Ca2Rh3Zn (R-3m)
functional: r²SCAN+SOC
electronic DOS in a window of about ±0.4 eV centered on the Fermi energy: 0.787 states/eV per atom

AgPS4 (P-1)
functional: HSE06+D3(BJ)
calculated widest DOS gap near the Fermi level EF: 1.307 eV
calculated HOMO-LUMO gap: 1.307 eV

MgPt4Ni4 (I4/mmm)
functional: EAM (force field)
arithmetic mean of the Voigt and Reuss shear moduli: 50.80 GPa
polycrystalline Young's modulus (Hill): 139.3 GPa
elastic stiffness c11: 257.2 GPa
elastic stiffness c12: 131.5 GPa
elastic stiffness c13: 164.3 GPa
elastic stiffness c33: 192.7 GPa

BaPdP (P2_13), neutral v_Ba, 24-atom supercell, referenced to the pure elements
functional: HSE06
remark: doubtful: it includes the strain energy of another functional's geometry
E_f: 3.17 eV

CrRhAs (P-62m), (10-10) facet, d_slab = 16.6 Å
functional: PBEsol
remark: not the ground state
electronic DOS in a window of about ±0.2 eV centered on the Fermi energy: 0.867 states/eV per atom
near-EF spin polarization: 37.69 %
maximum local spin moment: 3.320 Bohr magnetons

Sc2HfZr2Co2 (P1)
functional: HSE06
electronic DOS in a window of about ±0.4 eV centered on the Fermi energy: 0.826 states/eV per atom

Ca2MgHg3O6 (C2/m)
functional: HSE06
calculated bandgap energy: 3.68 eV

MgCd2Se3 (Imm2), (0 1 0) facet, d_slab = 6.4 Å
functional: HSEsol
CBM depth below vacuum: 3.77 eV

MgPSe3, Te substituting for Se in a sheet, 1 in 24
functional: LDA
CBM depth below vacuum: 4.04 eV

VMnRuCo (F-43m), (1 1 0) facet, d_slab = 8.2 Å
functional: TM
remark: doubtful: it includes the strain energy of another functional's geometry
specific surface energy: 2.97 J m⁻²

Ti2V2C3N (R-3m), neutral Va_V, supercell size: 32 atoms
functional: HSE06
electronic DOS in a window of about ±0.4 eV centered on the Fermi energy: 0.227 states/eV per atom

Hf3ZrC4 (P4/mmm), Nb substituting for Hf (site 1 of 2), 1 in 12
functional: r²SCAN
substitution energy E_sub: 0.66 eV

LuAu3 (Pmmn), (1 0 0) facet, d_slab = 4.9 Å
functional: BEEF-vdW
calculated bandgap energy: 0.00 eV

Ti6CN2 (P4_2/mnm), (0 0 1) facet, d_slab = 9.1 Å
functional: r²SCAN
electronic DOS in a window of about ±0.2 eV centered on the Fermi energy: 0.799 states/eV per atom

Zr8Cu (I4/mmm), (100) surface, 9.5 Å film
functional: HSE06
workfunction: 3.41 eV

NbRu2Pt (P4/mmm)
functional: SOGGA
electronic DOS in a window of about ±0.4 eV centered on the Fermi energy: 0.793 states/eV per atom

La2FeZnC (P4/mmm), Ni_Zn, sublattice concentration 1/6
functional: SevenNet-0 (machine-learned potential)
substitution energy E_sub: 0.13 eV

SrS3 (strontium trisulfide) (Aea2)
functional: PET-OMat-S (machine-learned potential)
volume per atom: 25.8 Å³/atom

MgBe2Hg9S6Te6 (Cm)
functional: PET-OMat-S (machine-learned potential)
volume per atom: 29.1 Å³/atom

AgSn5 (Cmmm), (0 1 0) facet, d_slab = 14.7 Å
functional: r²SCAN
mean nearest-neighbor separation: 3.136 Å
geometric slab thickness excluding atomic radii: 12.23 Å
shortest nearest-neighbor distance: 3.091 Å

Ca2V2O7 (calcium pyrovanadate) (C2/m)
functional: r²SCAN
volume per atom: 14.7 Å³/atom

NbVSb4 (Cm), Ta substituting for Nb, 1 in 6
functional: r²SCAN
substitution energy E_sub: 0.43 eV

CrCo3, (0001) thin film, thickness ~8 Å, Ni replacing the outermost Co atoms
functional: r²SCAN
remark: doubtful: the cells may be in different spin or electronic states, so their differences needn't come from the stated change
electronic DOS in a window of about ±0.2 eV centered on the Fermi energy: 1.113 states/eV per atom
near-EF spin polarization: 15.93 %
maximum local spin moment: 2.691 Bohr magnetons

BaAgBiTe3 (P21/m), (010) surface, 9.0 Å film
functional: PET-OMat-S+D3(BJ) (machine-learned potential)
specific surface energy: 0.54 J m⁻²